DFT results

compound; space group; method; distance from platinum to the closest atom in its first coordination shell [Å]; longest Pt–X distance (X = first-shell neighbor) [Å]
Pt3 Se8 Zr1; P2/m; PBE+D3(BJ); 2.507; 2.596
Co1 Ni2 Pt3; C2/m; PBEsol; 2.591; 2.675
Hf1 Pt1 Se2 Te2; P2/m; r2SCAN; 2.557; 2.759
Pt1 Te4 Ti1; P2/m; PBE+D3(BJ); 2.693; 2.764
Ge3 Pt7 Si5 Ti1; Pm; PBEsol; 2.382; 3.098
Ni1 Pt3 Si8 Ti4; Pm; PBE; 2.413; 2.916